Calculations on NiPt2Co [P4/mmm] with RPA@PBEsol (remark: doubtful: it includes the strain energy of another functional's geometry) yield an enthalpy of mixing ΔH_mix from the Pm-3m end members Ni3Co and Pt3Co of -72.69 meV atom⁻¹.